First-principles data

compound	symmetry	case	functional	remark	enthalpy change ΔH at a tensile strain of 27.5% [meV per atom]	enthalpy change ΔH at a tensile strain of 30% [meV per atom]	enthalpy change ΔH at a tensile strain of 32.5% [meV per atom]	enthalpy change ΔH at a tensile strain of 35% [meV per atom]
tungsten carbide	P-6m2	isostructural with WC, tensile axis [0001], superposed isotropic tensile stress held at 2 GPa, remaining stresses relaxed, stress and strain with respect to the hydrostatically expanded crystal	r²SCAN	past the first instability in r2SCAN	1316.5	1481.8	1644.4	1801.9